Simulation summary

We ran B1WC on Mg3BN3 (P4/mmm) (at a pressure of 15 GPa) and found that its calculated band-gap energy is 1.22 eV. When Ti6Fe4ZnIn (I4/mmm) is calculated with r²SCAN+rVV10, the D(E) averaged from about 0.4 eV below to about 0.4 eV above E_F is 0.583 states/eV per atom and the mixing enthalpy with respect to P4/mmm Ti3Fe2Zn and P4/mmm Ti3Fe2In is 18.49 meV/atom. We ran DFT-LDA on Sc2ZrAl6 (P6/mmm) (remark: doubtful: it includes the strain energy of another functional's geometry) and found that its formation energy per atom is -0.50 eV/atom. We ran r2SCAN meta-GGA on CaPdRuSi2 (I-4m2) and found that its calculated band-gap energy is 0.00 eV. When BeMn3Se4 (Cm) is calculated with DFT (PBEsol), the effective mass of electrons is 2.12 m_0. We ran DFT (PBEsol) on RhNi2Ag3 (P4/mmm) and found that its net spin moment is 0.21 μ_B/atom. When CoIn (Pm-3m) is calculated with optPBE-vdW, the D(E) averaged from about 0.2 eV below to about 0.2 eV above E_F is 0.706 states/eV per atom, the average Fermi velocity is 3.973 10⁵ m/s, the spin polarization ratio near the Fermi energy is 19.50 % and the largest single-site spin moment (m_max) is 0.511 μB. When Cu2Ga2TeSe3 (C2) is calculated with DFT (PBEsol), the mean atomic volume is 22.8 Å³ per atom.